| crystal | symmetry | case | functional | remark | result | measured |
|---|---|---|---|---|---|---|
| La2Ir3Al | R-3m | - | r²SCAN | - | iridium electric field gradient (Vzz) 32.5 ×10²¹ V/m²; quadrupole asymmetry parameter for iridium 0.56 | - |
| Li3Sc3RhO8 | R-3m | - | r2SCAN shifted to the HSE06 gap | - | direct-transition absorption coefficient α(589 nm) 7.6 per μm | - |
| RuAl(110) on SiO2(0001) (quartz structure) | - | - | r2SCAN+rVV10 | - | equilibrium interface separation deq 3.18 angstrom | - |
| Ir2Al8Ge | C2/m | - | r²SCAN | - | iridium electric field gradient (Vzz) -7.63 ×10²¹ V/m²; quadrupole asymmetry parameter for iridium 0.47; Ir NQCC (absolute value) 151 MHz; highest Ir NQR frequency 78.0 MHz | - |
| Ba3Sr2Au | Immm | - | r²SCAN | - | atomisation energy per atom 2.47 eV atom⁻¹; DOS at EF 0.99 per eV per atom; Sommerfeld parameter γ from the bare DOS at EF 13.98 mJ/(mol K²) | - |
| Mg2Si5N8 | Cc | - | r²SCAN | signs depend on the cell's orientation | SHG tensor component d32 0.35 pm/V | - |
| Ca5MgTe6 | C2/m | Ca self-interstitial | r2SCAN+rVV10 with HSE06 band edges | further charges may be stable | unpaired electron count at charge +2 0.00; unpaired electron count at charge +1 1 | - |
| Pt2InGe | Pbcm | - | r²SCAN | - | T_vis of a 10 nm film 32 % | - |
| CaInBr3 | Cmcm | holes | HSE06 with spin–orbit coupling | - | thermoelectric power at room temperature and a carrier density of 1e+21 cm⁻³ 57 μV/K | - |
| zinc-blende CuCl | F-43m | on the r2SCAN structure | G0W0@HSE06 | - | computed min. direct gap 3.44 eV | band gap = 3.4 eV (sphalerite, 4.2 K, direct) |
| Pd8Ag | I4/mmm | - | r²SCAN | - | magnetic transition temperature from mean-field theory (MFT) 171 K; Curie-Weiss temperature θCW 171 K | - |
| Mn4CoRu3 | P4/mmm | - | r2SCAN with spin–orbit coupling | - | magnetic anisotropy constant K 0.24 MJ/m³; MAE 0.032 meV per magnetic atom; magnetic anisotropy field HK 0.41 T | - |
| RbAuPSeS2 | C2/m | - | r2SCAN+rVV10 | - | Au NQCC (absolute value) 685 MHz; highest Au NQR frequency 343 MHz | - |
| RhIrBr6 | C2 | - | r2SCAN+rVV10 | - | iridium electric field gradient (Vzz) 2.84 ×10²¹ V/m²; quadrupole asymmetry parameter for iridium 0.02; Ir NQCC (absolute value) 56.1 MHz; highest Ir NQR frequency 28.0 MHz | - |
| HfMnGa5 | P4/mmm | - | r2SCAN with spin–orbit coupling | - | mL(Mn) with spins along the c direction 0.023 μB; orbital magnetic moment of manganese with spins along the a axis 0.038 μB | - |
| Ca3Al2P4 | C2/c | - | HSE06 with spin–orbit coupling | - | 900 K undoped thermopower along the axis of second-highest σ 150 μV/K; Seebeck coefficient S of the undoped material at 900 K along the principal axis of lowest conductivity -145 μV/K | - |
| Fm-3m PbTe(100) on Cmc21 Rb2S3(110) | - | - | r2SCAN+rVV10 with HSE06 band edges | this method missed its lab check | conduction band step from Rb2S3 to PbTe -1.80 eV | - |
| BaCaAuN | Cmcm | gold-197 Mössbauer spectra | r²SCAN | - | Au quadrupole splitting 1.24 mm/s; gold electric field gradient (Vzz) 10.8 ×10²¹ V/m²; quadrupole asymmetry parameter for gold 0.73 | - |
| Hf2N2S | P-3m1 | substitutional Nb impurity at the Hf site, in the growth that favours it most | r2SCAN with HSE06 band edges | - | E_form at the VBM (q = +1) -0.75 eV; E_form at the VBM (q = 0) 1.00 eV | - |
| CsOsF6 | R-3m | - | r²SCAN | - | osmium electric field gradient (Vzz) -2.03 ×10²¹ V/m²; quadrupole asymmetry parameter for osmium 0.00 | - |
| MgCo2Ga | P4/mmm | - | r2SCAN with spin–orbit coupling | - | Co orbital moment for magnetization along the b axis 0.059 μB | - |
| C6H4Cl2N2NiO | P2/c | at 300 K | r2SCAN+rVV10 | - | median group velocity of heat-carrying phonons along the direction of highest thermal conductivity 1.9 km s⁻¹; median phonon lifetime (heat-carrying modes, κ_max direction) 5.0 ps | - |
| SrAg(CO3)2 | C2/c | - | r2SCAN shifted to the HSE06 gap | - | direct-transition absorption coefficient α(589 nm) 32 per μm | - |
| RbBrCl | I4/mmm | - | r2SCAN+rVV10 shifted to the HSE06 gap | - | Abbe number 7.2 | - |
| GeBi2Te4 on HfSe2 | - | - | HSE06 with a spin-orbit shift | - | computed band gap Eg of HfSe2 1.132 eV; computed band gap Eg of GeBi2Te4 0.532 eV | - |
| Sc3RuAu2 | P4/mmm | - | r²SCAN | - | Au NQCC (absolute value) 105 MHz; highest Au NQR frequency 52.6 MHz | - |
| Ti3SnH | Pm-3m | - | r²SCAN | - | a* -4 | - |
| FeTiB metallic glass (atomic ratio Fe:Ti:B = 71:9:20) | - | - | r²SCAN | a learned potential made the glass; the density missed its lab check | Young's modulus 144.432 GPa; mean coordination by solid-angle shells 12.235; mean bond length by solid-angle shells 2.502 Å | - |
| CaMnTi(PO4)3 | Cc | at 300 K | r2SCAN+U | - | κph ∥ a 1.7 W/mK; lattice thermal conductivity κl in the b direction 1.6 W/mK; κ_lat (c axis) 1.6 W/mK | - |
| CaIrGe2Si | I4mm | iridium-193 Mössbauer spectra | r²SCAN | - | Ir quadrupole splitting -0.52 mm/s; iridium electric field gradient (Vzz) -3.35 ×10²¹ V/m²; quadrupole asymmetry parameter for iridium 0.00 | - |
| LaFe9Si4 | I4/mcm | neutral Si monovacancy, Si-rich | r²SCAN | ends as Fe on Si's site, 3.9 Å from a vacancy of Fe | formation energy E_f 2.40 eV | - |
| BaTiO3 (11-20) [R3m] grown on ZnCN2 (110) [I-42d] | - | - | r2SCAN+rVV10 with HSE06 band edges | - | valence band step from ZnCN2 to BaTiO3 -1.28 eV; conduction band step from ZnCN2 to BaTiO3 -2.54 eV | - |